* LiYSe2 in R-3m: WC hole mass (harmonic mean over directions) 0.600 m_e